Compound  Symmetry  Case  Method  Surface energy σ [J/m2]
gamma-MoC  P-6m2  (11-20) surface, 5.8 Å film  DFT-LDA  4.03